MoSi2-type Au2Al (space group I4/mmm), Ga substituting for Al, 1 in 16 / HSE06 / substitution energy E_sub 0.75 eV
2H-Si, substitutional Cd impurity, on 1 of 48 sublattice sites / PBEsol (remark: doubtful) / substitution energy E_sub 2.13 eV
La3GaO (space group Pm-3m), B substituting for O, 1 in 8 / HSE06 (remark: doubtful: it includes the strain energy of another functional's geometry) / substitution energy E_sub 6.61 eV
rutile RuO2, Na incorporated on the Ru sublattice, on 1 of 8 sublattice sites / r2SCAN / substitution energy E_sub 0.20 eV
Ca5Zn3 (space group Fmmm, orthorhombic), Ga incorporated on the Zn sublattice (site 2 of 3), on 1 of 12 sublattice sites / PET-OMat-S (machine-learned potential) / substitution energy E_sub -0.39 eV
WFeCo2 (space group P4/mmm, tetragonal), Mn incorporated on the Fe sublattice, on 1 of 8 sublattice sites / PBEsol (remark: doubtful: the cells may be in different spin or electronic states, so their differences needn't come from the stated change) / substitution energy E_sub 0.10 eV
Y2Ni3TiGe4 (space group P-4m2, tetragonal), Pd incorporated on the Ni sublattice (8-fold site), on 1 of 12 sublattice sites / vdW-DF2 (remark: doubtful: it includes the strain energy of another functional's geometry) / substitution energy E_sub -0.43 eV
Cs2RbInI4 (space group P2/m, monoclinic), Te incorporated on the I sublattice (next to 3 Cs, 1 In and 2 Rb), on 1 of 16 sublattice sites / PBEsol / substitution energy E_sub 2.13 eV
B4P2AsSb (space group Cm, monoclinic), S incorporated on the As sublattice, on 1 of 4 sublattice sites / r2SCAN / substitution energy E_sub 1.31 eV
IrAl3 (space group P42/mnm), Fe substituting for Ir, 1 in 8 / vdW-DF2 / substitution energy E_sub 0.84 eV
HfTi3C2As2 (space group P3m1, trigonal), W incorporated on the Ti sublattice (site 1 of 3), on 1 of 12 sublattice sites / r2SCAN / substitution energy E_sub 1.35 eV
Hf4SbAs2P (space group P-6m2), Ga substituting for Sb, 1 in 4 / PBEsol (remark: doubtful) / substitution energy E_sub 0.94 eV
HfZrSn2S8 (space group C2/m, monoclinic), Cl incorporated on the S sublattice (next to 1 Hf, 1 Sn and 1 Zr), on 1 of 32 sublattice sites / PET-OMat-S (machine-learned potential) / substitution energy E_sub -1.59 eV
La2Pd3TiGe4 (space group C222, orthorhombic), Pt incorporated on the Pd sublattice (5-fold site), on 1 of 9 sublattice sites / r2SCAN+SOC (remark: doubtful: it includes the strain energy of another functional's geometry) / substitution energy E_sub -0.43 eV
MgAg2Sn (space group P4/mmm, tetragonal), Al incorporated on the Sn sublattice, on 1 of 8 sublattice sites / r2SCAN / substitution energy E_sub 0.03 eV
CaHBr2 (space group P-1), I substituting for Br (site 2 of 2), 1 in 16 / BEEF-vdW (remark: doubtful: it includes the strain energy of another functional's geometry) / substitution energy E_sub 0.69 eV